Calculated properties

Task: estimate the PBEsol result for Co$_{2}$PtNi$_{3}$ (#38).
Answer: magnetic moment 0.97 μB/atom

Task: estimate the PET-MAD-S 1.6 (machine-learned potential) result for Cs$_{2}$AgF$_{5}$ (#123).
Answer: formation energy -2.18 eV/atom

Task: estimate the PBEsol+DMFT result for FePtNiCu (#119).
Answer: largest lasting moment of a d shell in the paramagnet 2.681 μB and largest instantaneous moment of a d shell 2.860 μB

Task: estimate the r2SCAN result for ZnGa$_{2}$Se$_{2}$S$_{2}$ (#111) (superlattice, 2/2 stacking).
Answer: electron effective mass 0.20 m_e

Q: What does HSE06 give for ordered Ba$_{0.5}$Sr$_{0.5}$MgPH (#156) (superlattice, 1/1 stacking)?
A: The formation energy is -0.88 eV/atom.

Task: estimate the SG4 result for ordered ZrNbAl$_{0.5}$Ga$_{0.5}$ (#129) (superlattice, 2/2 stacking).
Answer: density of states within about 0.4 eV of the Fermi level 0.839 states/eV per atom

Q: What does optPBE-vdW give for WPtRhCo (#28) (superlattice, 2/2 stacking)?
A: The magnetic moment is 0.21 μB/atom.

Q: What does mTASK give for ordered Cs$_{0.5}$Rb$_{0.5}$CN (#7) (superlattice, 2/2 stacking)?
A: The median energy of the optical transitions is 14.55 eV.

Q: What does r2SCAN give for NbZn$_{2}$Tl (#123)?
A: The density of states within about 0.4 eV of the Fermi level is 0.257 states/eV per atom.

Q: What does PET-OMat-S (machine-learned potential) give for CaCdP (#12)?
A: The elastic Debye temperature is 284.2 K.

Q: What does revTPSS give for IrRuO$_{4}$ (#14) (superlattice, 1/1 stacking)?
A: The density of states within about 0.4 eV of the Fermi level is 0.564 states/eV per atom.

Q: What does PET-OMat-S (machine-learned potential) give for PdPtGe (#186)?
A: The formation energy is -0.46 eV/atom.

Q: What does MACE-MPA-0 (machine-learned potential) give for NbRuCo (#194)?
A: The shear modulus (Hill average) is 113.0 GPa, the Young's modulus (Hill average) is 296.7 GPa, the elastic constant C11 is 463.3 GPa, the elastic constant C12 is 222.6 GPa, the elastic constant C13 is 157.4 GPa and the elastic constant C33 is 393.5 GPa.

Q: What does optB86b-vdW give for VCrPt$_{2}$ (#123) (superlattice, 1/1 stacking)?
A: The magnetic moment is 0.16 μB/atom.

Q: What does r2SCAN give for VCoSi$_{2}$ (#129)?
A: The density is 5.683 g/cm³, the mean distance to the nearest neighbour is 2.386 Å, the lattice constant a is 3.514 Å, the lattice constant c is 7.856 Å and the mean distance from Si to its 4 nearest neighbours is 2.367 Å.

Q: What does r2SCAN+rVV10 give for Ti$_{2}$CdAu (#99) (superlattice, 1/1 stacking) (remark: doubtful: the average over energy may be far from the value at the Fermi level itself, and can even change the other way)?
A: The density of states within about 0.4 eV of the Fermi level is 0.735 states/eV per atom.

Q: What does r2SCAN+D3(BJ)+SOC give for PdTeSe (P-3m1) (2 + 2 superlattice)?
A: The density of states within about 0.4 eV of the Fermi level is 0.429 states/eV per atom.

Q: What does PBEsol give for ordered RbZnAs$_{0.5}$P$_{0.5}$ (#187) (superlattice, 1/1 stacking)?
A: The volume is 26.6 Å³/atom.

Task: estimate the r2SCAN result for CaNiSnGe$_{2}$ (#107).
Answer: density 6.018 g/cm³, mean distance to the nearest neighbour 2.572 Å, lattice constant a 4.425 Å, lattice constant c 10.23 Å and mean distance from Ca to its 17 nearest neighbours 3.389 Å

Q: What does RS-DDH+SOC give for ordered Hf$_{0.5}$Zr$_{0.5}$O$_{2}$ (#4) (superlattice, 4/4 stacking)?
A: The calculated band gap is 5.63 eV.

Task: estimate the PBEsol result for Sc2Al (P63/mmc).
Answer: calculated band gap 0.00 eV

Q: What does LDA+SOC give for TaNbRu2Co2Al2 (P-4m2) (1 + 1 superlattice)?
A: The magnetic moment is 0.18 μB/atom.

Task: estimate the M11-L result for TaMoRh$_{2}$ (#123) (superlattice, 1/1 stacking).
Answer: calculated band gap 0.00 eV

Q: What does HSE06 give for MgMnSe$_{2}$ (#123) (superlattice, 3/3 stacking) (remark: not the ground state)?
A: The calculated band gap is 1.23 eV.